{"formula": "O-transfer step from adsorbed CF2O to the Rh(100) surface, CF2O* → CF2* + O*", "xc": "harmonic transition-state theory on RPBE//rev-vdW-DF2", "remark": "the reactant is unbound in this method, so this means little", "log10 of the forward rate constant in s⁻¹ at 200 °C": 4.2, "log10 of the forward rate constant in s⁻¹ at 300 °C": 5.7, "log10 of the forward rate constant in s⁻¹ at 400 °C": 6.9}
{"formula": "reaction AlH3(N(CH3)3)* → AlH2(N(CH3)3)* + H* on Ir(111) precovered with 3.1 acac per nm²", "case": "1.61 nm² cell, acac: acetylacetonate", "xc": "harmonic transition-state theory on r2SCAN+rVV10//rev-vdW-DF2", "remark": "the same calculation in rev-vdW-DF2 missed its lab check on clean surfaces' barriers; a bond is so stretched that an adsorbate may be little more than its pieces; the layer rearranges into a higher form than its reference, and a lower one may exist; an adsorbed state may be short-lived; it may split as it lands; the layer has a lower arrangement that the search missed; the search may have missed a lower arrangement of the layer; may be too fast, as any rise to the separated fragments isn't counted", "log10 of the forward rate constant in s⁻¹ at 200 °C": 10.5, "log10 of the forward rate constant in s⁻¹ at 300 °C": 11.0, "log10 of the forward rate constant in s⁻¹ at 400 °C": 11.4}
{"formula": "SiIOCH(CH2N(CH3)2)(CH3)(ads) → dmap(ads) + SiI(ads) on NiSi(010) with Ni/Si termination (axes b < a < c)", "case": "dmap: 1-dimethylamino-2-propoxide", "xc": "harmonic transition-state theory on optB88-vdW//rev-vdW-DF2", "remark": "the same calculation in rev-vdW-DF2 missed its lab check on barriers; the saddle has no imaginary mode on a rigid slab", "log10 of the forward rate constant in s⁻¹ at 200 °C": 10.8, "log10 of the forward rate constant in s⁻¹ at 300 °C": 11.0, "log10 of the forward rate constant in s⁻¹ at 400 °C": 11.1, "log₁₀(k_−1/s⁻¹), reverse step, per site with θ = 1 for each reacting adsorbate, T = 300 °C": 8.5}
{"formula": "reaction Ir(CO)2* → Ir(CO)* + CO* on Si-terminated IrSi(011) (axes b < a < c) precovered with 15.3 Si per nm²", "case": "in-plane cell area 1.57 nm²", "xc": "harmonic transition-state theory on RPBE//rev-vdW-DF2", "remark": "the surface itself rearranges; the layer rearranges into a lower form than its reference; an adsorbed state may be short-lived; the barrier may be too high, as the path starts above the reactants' lowest state; the layer is metastable", "log10 of the forward rate constant in s⁻¹ at 200 °C": 2.0, "log10 of the forward rate constant in s⁻¹ at 300 °C": 3.8, "log10 of the forward rate constant in s⁻¹ at 400 °C": 5.1, "log₁₀(k_−1/s⁻¹), reverse step, per site with θ = 1 for each reacting adsorbate, T = 300 °C": 11.4}
{"formula": "reaction Ru(CH2CHCHCH2)(PhEt)* → Ru(CH2CHCHCH2)* + PhEt* on Ru(0001) precovered with 10.1 H per nm²", "case": "1.59 nm² cell, PhEt: ethylbenzene", "xc": "harmonic transition-state theory on RPBE//rev-vdW-DF2", "remark": "an adsorbate's ring lies on the surface, and has nearly left its metal; the search may have missed a lower arrangement of the layer; may be too fast, as any rise to the separated fragments isn't counted", "log10 of the forward rate constant in s⁻¹ at 200 °C": 12.8, "log10 of the forward rate constant in s⁻¹ at 300 °C": 13.0, "log10 of the forward rate constant in s⁻¹ at 400 °C": 13.1}
{"formula": "the reaction AlI* → Al* + I* on Al/Cu-terminated θ-CuAl2(101)", "xc": "harmonic transition-state theory on optB88-vdW//rev-vdW-DF2", "remark": "the same calculation in rev-vdW-DF2 missed its lab check on barriers", "log10 of the forward rate constant in s⁻¹ at 200 °C": 9.6, "log10 of the forward rate constant in s⁻¹ at 300 °C": 10.1, "log10 of the forward rate constant in s⁻¹ at 400 °C": 10.4, "log₁₀(k_−1/s⁻¹), reverse step, per site with θ = 1 for each reacting adsorbate, T = 300 °C": 8.8, "log10 of the reaction probability per gas-surface collision at 300 °C": 0.0}
{"formula": "reaction Ru(C6H6)(chd)* → Ru(chd)* + C6H6* on Al-terminated RuAl(100) precovered with 1.2 chd per nm²", "case": "1.61 nm² cell, chd: 1,3-cyclohexadiene", "xc": "harmonic transition-state theory on RPBE//rev-vdW-DF2", "remark": "DFT didn't follow the whole path; may be too fast, as any rise to the separated fragments isn't counted; the reactant is unbound in this method, so this means little", "log10 of the forward rate constant in s⁻¹ at 200 °C": -11.3, "log10 of the forward rate constant in s⁻¹ at 300 °C": -7.3, "log10 of the forward rate constant in s⁻¹ at 400 °C": -4.5}
{"formula": "surface reaction AlH3Cl(ads) + NiCl(ads) → AlH2Cl(ads) + NiHCl(ads) on Al-terminated Ni2Al3(10-11)", "xc": "harmonic transition-state theory on rev-vdW-DF2", "remark": "this method missed its lab check on barriers", "common logarithm of the rate constant of the forward reaction in s⁻¹ per site, at 200 °C and unit coverages": 7.6, "common logarithm of the rate constant of the forward reaction in s⁻¹ per site, at 300 °C and unit coverages": 8.6, "common logarithm of the rate constant of the forward reaction in s⁻¹ per site, at 400 °C and unit coverages": 9.2, "log₁₀(k_−1/s⁻¹), reverse step, per site with θ = 1 for each reacting adsorbate, T = 300 °C": 7.6}
{"formula": "SiH3CH3* dissociation to SiH2CH3* + H* on the (10-12) face of Si-terminated NbSi2 carrying 7.8 CH3O per nm²", "case": "in-plane cell area 1.53 nm²", "xc": "harmonic transition-state theory on optB88-vdW//rev-vdW-DF2", "remark": "the same calculation in rev-vdW-DF2 missed its lab check on clean surfaces' barriers; the surface itself rearranges; an adsorbed state may be short-lived; the layer rearranges into a higher form than its reference, and a lower one may exist; the barrier may be far too high, as the top wasn't joined to the reactant; no saddle, as the path falls straight to the products", "log10 of the forward rate constant in s⁻¹ at 200 °C": -3.0, "log10 of the forward rate constant in s⁻¹ at 300 °C": -0.7, "log10 of the forward rate constant in s⁻¹ at 400 °C": 0.9, "log₁₀(k_−1/s⁻¹), reverse step, per site with θ = 1 for each reacting adsorbate, T = 300 °C": 8.2}
{"formula": "Hf(HBr)NBr3* → HfNBr3* + HBr* on Hf/N-terminated HfN(100)", "xc": "harmonic transition-state theory on rev-vdW-DF2", "remark": "this method missed its lab check on barriers; freeing the products takes more than this barrier; only an estimate, as no saddle converged; a reactant or product has no intact minimum", "log10 of the forward rate constant in s⁻¹ at 200 °C": 9.5, "log10 of the forward rate constant in s⁻¹ at 300 °C": 10.0, "log10 of the forward rate constant in s⁻¹ at 400 °C": 10.2}
{"formula": "the reaction Mo((CH3)3CN)2(N(CH3)2)2* → Mo((CH3)3CN)2(N(CH3)2)* + N(CH3)2* on Mo(321) precovered with 7.8 O per nm²", "case": "1.67 nm² cell", "xc": "harmonic transition-state theory on r2SCAN+rVV10//rev-vdW-DF2", "remark": "the same calculation in rev-vdW-DF2 missed its lab check on clean surfaces' barriers; the layer rearranges into a higher form than its reference, and a lower one may exist; it may split as it lands; may be too fast, as any rise to the separated fragments isn't counted", "log10 of the forward rate constant in s⁻¹ at 200 °C": 6.9, "log10 of the forward rate constant in s⁻¹ at 300 °C": 8.0, "log10 of the forward rate constant in s⁻¹ at 400 °C": 8.8}
{"formula": "dissociation of COH* into CO* and H* on the Si-terminated HfSi(210) surface (lattice parameters b < c < a)", "xc": "harmonic transition-state theory on rev-vdW-DF2", "remark": "this method missed its lab check on barriers", "log10 of the forward rate constant in s⁻¹ at 200 °C": 8.6, "log10 of the forward rate constant in s⁻¹ at 300 °C": 9.4, "log10 of the forward rate constant in s⁻¹ at 400 °C": 10.0, "log₁₀(k_−1/s⁻¹), reverse step, per site with θ = 1 for each reacting adsorbate, T = 300 °C": 1.5}
{"formula": "the reaction Zr(MeCp)2* → Zr(MeCp)* + (MeCp)* on Si-terminated ZrSi2(021) (axes c < a < b)", "xc": "harmonic transition-state theory on r2SCAN+rVV10//rev-vdW-DF2", "remark": "the same calculation in rev-vdW-DF2 missed its lab check on barriers; DFT didn't follow the whole path", "log10 of the forward rate constant in s⁻¹ at 200 °C": 0.6, "log10 of the forward rate constant in s⁻¹ at 300 °C": 2.8, "log10 of the forward rate constant in s⁻¹ at 400 °C": 4.3, "log₁₀(k_−1/s⁻¹), reverse step, per site with θ = 1 for each reacting adsorbate, T = 300 °C": -0.6}
{"formula": "SiH2I2* → SiH2I* + I* step on Si-terminated t-MoSi2(112) at a (CH3)3CN precoverage of 2.4 nm⁻²", "case": "in-plane cell area 1.65 nm²", "xc": "harmonic transition-state theory on RPBE//rev-vdW-DF2", "remark": "the reactant is unbound in this method, so this means little", "log10 of the forward rate constant in s⁻¹ at 200 °C": -3.4, "log10 of the forward rate constant in s⁻¹ at 300 °C": -0.7, "log10 of the forward rate constant in s⁻¹ at 400 °C": 1.3}
{"formula": "Al(CH3)3(a) → Al(CH3)2(a) + CH3(a) on Al-terminated Al3Ti(110) with 3.6 adsorbed CH3CH(CH3)O per nm²", "case": "in-plane cell area 1.4 nm²", "xc": "harmonic transition-state theory on optB88-vdW//rev-vdW-DF2", "remark": "the same calculation in rev-vdW-DF2 missed its lab check on clean surfaces' barriers; an adsorbed state may be short-lived; the saddle has no imaginary mode on a rigid slab; the layer rearranges into a higher form than its reference, and a lower one may exist", "log10 of the forward rate constant in s⁻¹ at 200 °C": 2.6, "log10 of the forward rate constant in s⁻¹ at 300 °C": 3.8, "log10 of the forward rate constant in s⁻¹ at 400 °C": 4.6}
{"formula": "splitting of CH3NC(CH2)NCH3* into CH3NCNCH3* and CH2* on the silicon-terminated (111) face of CoSi2 already carrying 5.4 adsorbed chlorine atoms per square nanometer", "case": "in-plane cell area 1.12 nm²", "xc": "harmonic transition-state theory on rev-vdW-DF2", "remark": "this method missed its lab check on clean surfaces' barriers; the surface itself rearranges; the layer rearranges into a lower form than its reference; the layer has a lower arrangement that the search missed; counts from the reactant's rearranged layer; the barrier may be too low, as DFT didn't follow the whole path", "log10 of the forward rate constant in s⁻¹ at 200 °C": 3.1, "log10 of the forward rate constant in s⁻¹ at 300 °C": 5.0, "log10 of the forward rate constant in s⁻¹ at 400 °C": 6.4, "log₁₀(k_−1/s⁻¹), reverse step, per site with θ = 1 for each reacting adsorbate, T = 300 °C": 3.5}